Computed values

compound	symmetry	case	functional	remark	result
reaction Ru(tmm)* → Ru(CH2C(CH)CH2)* + H* on Al-terminated RuAl(100) precovered with 1.9 tmm per nm²	-	1.07 nm² cell, tmm: trimethylenemethane	optB88-vdW//rev-vdW-DF2	the same calculation in rev-vdW-DF2 missed its lab check on clean surfaces' barriers; the barrier may be too low, as DFT didn't follow the whole path	forward activation barrier from the adsorbed reactant 1.78 eV; transition-state energy relative to that on the clean surface, both referenced to the gas phase -0.07 eV
gaseous SF5	-	name: sulfur pentafluoride	ωB97M-V//ωB97X-D3(BJ)	not checked against measurements	first vertical ionization energy 11.49 eV; VEA 2.46 eV; VDE (anion) 5.27 eV
gas-phase reaction [AlMe2Et]2 → 2 AlMe2Et	-	-	ωB97M-V//PBE0-D3(BJ)	-	ΔH_diss(298 K) 90.3 kJ mol⁻¹; reaction free energy at 298 K and 1 bar 15 kJ mol⁻¹; reaction free energy at 500 K and 1 bar -33 kJ mol⁻¹; reaction free energy at 700 K and 1 bar -80 kJ mol⁻¹
amorphous Al2O3 with 7.2 OH/nm²	-	reaction W(CO)6 → W(CO)5* + CO at a full inhibitor layer of aniline (bound by aniline + OH* → C6H6N* + H2O; 4.5 per nm²), less one molecule per cell,, 1.11 nm² surface unit cell	optB88-vdW//r2SCAN+rVV10	not checked against measurements; from a constrained structure, not a true saddle; one patch of a glass that a learned potential made; the slab has a lower form	apparent barrier (transition state vs. separated reactants) 2.03 eV; activation barrier from the adsorbed state 2.66 eV; transition-state destabilization by the inhibitor (positive if raised), inhibited minus uninhibited surface at their respective best sites 1.64 eV
bare monoclinic WO3(001) substrate	-	ordered monolayer of the sulfonic acid C12H26O3S (R-SO3H → RSO3* + H*, R = dodecyl, H* on a surface anion), areal density 1.84 nm⁻², 1-molecule supercell	r2SCAN+rVV10 on rev-vdW-DF2 geometries	not checked against measurements; protons moved, so the layer isn't quite the equation's product	ΔE_rxn per molecule (vs uncoated surface + gas, negative if favourable) -2.24 eV
reaction RhOCl2(g) + e⁻ → RhCl2⁺(g) + O⁻(g) + e⁻	-	-	r2SCAN-D4//ωB97X-D3(BJ)	not checked against measurements; a ground state's spin is unsure	thermodynamic energy threshold E_thr at 0 K 12.24 eV
amorphous In_4Sn_1Zn_1O_x	-	-	r²SCAN	a learned potential made the glass; not checked against measurements	fraction of In atoms with coordination number 4 2 %; fraction of In atoms with coordination number 5 38 %; fraction of In atoms with coordination number 6 58 %; fraction of In atoms with coordination number 7 2 %
elementary step SiI2N(CH3)2* + * → SiIN(CH3)2* + I* on NbSi2(10-12) with Si termination	-	-	rev-vdW-DF2	not checked against measurements	surface reaction energy ΔE, each adsorbate in its own cell -0.77 eV
the gas-phase dissociative electron attachment e⁻ + TeO2Br2 → TeOBr2⁻ + O	-	-	B2GP-PLYP-D3(BJ)//ωB97X-D3(BJ)	not checked against measurements	thermodynamic energy threshold E_thr at 0 K -0.80 eV
clean platinum (111) surface	-	reaction [C4H9S]* + Ru(tmm)(CO)3 → [C4H9S]Ru(tmm)(CO)2* + CO (Ru(tmm)(CO)3 = tricarbonyl(trimethylenemethane)ruthenium) at a full inhibitor layer of butanethiol (bound by BuSH → C4H9S* + ½ H2; 5.4 per nm²), less one molecule per cell,, 1.67 nm² surface unit cell	rev-vdW-DF2//r2SCAN+rVV10	not checked against measurements	E(separated products) − E(separated reactants) 2.05 eV
reaction NbF4(NCO)(g) + e⁻ → NbF3(NCO)⁺(g) + F⁻(g) + e⁻	-	-	PBE0-D3(BJ)//ωB97X-D3(BJ)	not checked against measurements	thermodynamic energy threshold E_thr at 0 K 9.55 eV
a CuInP2S6-type monolayer of CuInP2S6 at the transition state of uniform reversal with its dipole like the polar form's	-	the polar form is taken with its dipole pointing up, in an applied vertical field D/ε0, positive upward, atoms held fixed	r2SCAN+rVV10	not checked against measurements	energy relative to its polar form at -2 V/nm 231.53 meV per 10-atom cell; energy relative to its polar form at -1 V/nm 238.70 meV per 10-atom cell; energy relative to its polar form at -0.4 V/nm 243.06 meV per 10-atom cell; energy relative to its polar form at 0 V/nm 245.99 meV per 10-atom cell; energy relative to its polar form at 0.4 V/nm 248.95 meV per 10-atom cell; energy relative to its polar form at 1 V/nm 253.41 meV per 10-atom cell
ferroelectric orthorhombic HfO2	-	H_i-Al_Hf pair, lowest formation energy configuration for each q	r²SCAN	not checked against measurements	charge-state transition level (0/-2) referenced to the VBM 3.62 eV; pressure coefficient of the (0/-2) charge transition level with respect to the valence band edge 9 meV/GPa; pressure coefficient of the (0/-2) transition level relative to the conduction band, as depth below the CBM 2 meV/GPa
splitting of surface-bound BN into adsorbed boron and nitrogen atoms on Ir(211)	-	-	r2SCAN+rVV10//rev-vdW-DF2	the same calculation in rev-vdW-DF2 missed its lab check; the barrier may be too low, as DFT didn't follow the whole path	forward activation barrier from the adsorbed reactant 1.29 eV
gas-phase reaction TaF4(SH) → TaF4 + SH	-	-	CCSD(T)//PBE0-D3(BJ)	not checked against measurements	bond strength as the dissociation enthalpy at T = 298 K 328.2 kJ mol⁻¹
CsCl-type RuSi(110) / NaCl-type TiN(111) (7 atomic planes, N-terminated) / CsCl-type RuSi(110) junction	-	films in order from the bottom, supercell of 7/11/7 surface cells, strained ≤ 2.6% to match, close-packed rows of each film at 17° then 17° to those of the film below	PBEsol	the same calculation in r2SCAN missed its lab check; an idealized interface	work of adhesion (between the lower RuSi and the TiN) 2.00 J/m²; work of adhesion at the upper TiN/RuSi interface 1.93 J/m2
gaseous Ni(OAc)2	-	name: bis(acetato)nickel	PBE0-D3(BJ)//ωB97X-D3(BJ)	not checked against measurements	VDE (anion) 1.91 eV
reaction MoCp(CO)2* → Mo(CO)2* + (Cp)* on Mo(110) precovered with 11.4 O per nm²	-	1.75 nm² surface supercell	rev-vdW-DF2	the layer has a lower arrangement that the search missed; the barrier may be far too high, as the path may not begin at the reactant's lowest pose	Mo-C bond length in the transition state (breaking bond) 2.46 Å; TS imaginary mode frequency with a frozen slab (absolute value) 49 cm⁻¹; total net Bader charge of the adsorbed species in the TS geometry 0.10 e; zero-point energy correction to the forward activation energy -0.08 eV
elementary step Pt(CH2)(CH3)(CO)2* → Pt(CH3)(CO)2* + CH2* on Si-terminated PtSi(011) (b < a < c setting)	-	-	rev-vdW-DF2	this method puts whole depositions too far uphill	surface reaction energy ΔE, each adsorbate in its own cell 0.31 eV
gaseous ReI3	-	name: rhenium triiodide	binary-encounter-Bethe (BEB) theory on Hartree-Fock orbitals with an ωB97M-V threshold	not checked against measurements; Hartree-Fock's electronic state may differ from DFT's	peak value of the total electron ionisation cross-section Q_ion 19.6 Å²; electron energy at the peak of the ionisation cross section 56 eV
gas-phase reaction Ru(C2H5)Cp(CO)2 + Si(OH)(OSiH3)3 → RuCp(OH)(CO)2 + Si(OSiH3)3(CH2CH3)	-	second reactant: a molecular model of a lone silanol; surface modeled: silica	transition-state theory with Eckart tunneling on PBE0-D3(BJ)//ωB97X-D3(BJ)	not checked against measurements	log10 rate constant (cm3 molecule-1 s-1, 100 °C, high-P limit) -50.7; log10 rate constant (cm3 molecule-1 s-1, 200 °C, high-P limit) -43.8; log10 rate constant (cm3 molecule-1 s-1, 300 °C, high-P limit) -39.3; log10 rate constant (cm3 molecule-1 s-1, 400 °C, high-P limit) -36.0
Zr substituting for Al at the Σ3 (112)[1-10] symmetric tilt grain boundary in NiAl with the CsCl structure	-	substitutional at an Al site 3.6 Å from the GB plane, one solute per 0.80 nm²	r²SCAN	not checked against measurements	segregation energy relative to a substitutional site in bulk NiAl (negative = favorable segregation) 0.05 eV
formation of Mo(HF)(NH)F2* from Mo(NH2)F3* on the Mo/N-terminated (001) surface of β-Mo2N	-	-	optB88-vdW//rev-vdW-DF2	the same calculation in rev-vdW-DF2 missed its lab check; only an estimate, as no saddle converged	forward activation barrier from the adsorbed reactant 2.24 eV
P21/c HfO2 with 6.25% of the cations replaced by Y and 6.25% by Nb	-	in-plane lattice fixed to the polar phase's (001) plane at 0% biaxial strain, most stable orientation of this phase, one Hf28Y2Nb2O64 special quasirandom structure	r²SCAN	not checked against measurements	pseudocubic short-axis length 5.043 Å; intermediate pseudocubic lattice parameter 5.257 Å; longest pseudocubic lattice parameter 5.285 Å
CHNC(CH3)NC* dissociation to CNC(CH3)NC* + H* at the (111) surface of rhodium	-	-	r2SCAN+rVV10//rev-vdW-DF2	not checked against measurements; the slab's lower magnetic state isn't used	surface reaction energy ΔE, each adsorbate in its own cell -0.38 eV
an N dangling bond (backed by two Si and one Al) near the interface of Si3N4 on the polar faces of Al0.25Ga0.75N	-	1.2 Å into the amorphous Si3N4 from interface 1, the metal face, (0001), of Al0.25Ga0.75N against Si3N4, total charge 0, reaction: N-H + H′2 → N-H′ + HH′	HSE06 + transition-state theory with a kT/h prefactor	one path at one site in one model; an end point may not be fully relaxed; more than one step, with one saddle converged; not checked against measurements	log10(k_forward [s⁻¹]), ZPE included, at 125 °C -1.2; log10(k_forward [s⁻¹]), ZPE included, at 400 °C 4.8
amorphous InGaZnO_x (In/Ga/Zn molar ratio 1/2/1)	-	O atom (bonded to 1 In and 2 Ga; 3.08 Å from the defect) at interstitial H (charge -1; as H on metal; nearest metals Zn at 1.7 Å, Ga at 1.9 Å, Ga at 2.5 Å, Ga at 2.8 Å and Zn at 3.1 Å)	r²SCAN	such values missed their lab check; a learned potential made the glass; usually not the lowest form at this charge; includes a lasting rearrangement of the glass	¹⁷O quadrupolar coupling constant C_Q 5.61 MHz; ηQ 0.29
polar orthorhombic (Pca21) ZrO2 with Mg on 3.12% of the cation sites and compensating vacancies on 1.56% of the O sites	-	in-plane lattice fixed to the polar phase's (111) plane at +1% biaxial strain, most stable orientation of this phase, one Zr31MgO63 special quasirandom structure	LDA	not checked against measurements	energy relative to the polar orthorhombic Pca2_1 film 0.0 meV per formula unit
InGaZnO4	P2/m	Li on Zn's site next to a vacancy of O, Ga and Zn ordered in rows, charge 0, spin 1/2, on the O site with 3 In and 1 Zn at a mean 2.12 Å, about Cs symmetry	DD-PBE0 on HSE06 geometries	this charge is never the stable one	total spin population on the Ga atoms 0.02 electrons; total spin population on the In atoms 0.47 electrons; total spin population on the Li atoms 0.04 electrons; total spin population on the O atoms 0.45 electrons; total spin population on the Zn atoms 0.01 electrons
La,Ti-codoped polar orthorhombic (Pca2_1) Hf0.5Zr0.5O2 with La on 6.25% and Ti on 3.12% of the cation sites and compensating vacancies on 1.56% of the O sites	-	zero stress, single Zr15Hf14La2TiO63 SQS cell, homogeneous polarization switching with polar and spacer layers interchanged	LDA	not checked against measurements	ferroelectric switching energy barrier 32.5 meV per formula unit; energy difference between the reversed and initial states at fixed dopant positions 4.7 meV per formula unit; spontaneous polarisation along c, taken as half the switched charge 50.1 μC/cm²
two-atom system of uncharged Mo and Pb in free space	-	lowest-energy electronic solution found, vs. two non-interacting atoms	scalar-relativistic LDA	not checked against measurements; lacks spin-orbit coupling, which matters here	pair potential V(r) at r = 1.8 Å 8.376 eV; pair potential V(r) at r = 2 Å 1.611 eV; pair potential V(r) at r = 2.2 Å -1.121 eV; pair potential V(r) at r = 2.4 Å -2.050 eV; pair potential V(r) at r = 2.6 Å -2.412 eV
Ge1 Te1	No. 160	polar rhombohedral structure, in tension along [10-10], other stresses relaxed	r²SCAN	past the peak, where the crystal may have given way	lateral strain ε_lat normal to the plane containing the load axis and [-12-10] at 2.5% longitudinal tensile strain -1.2 %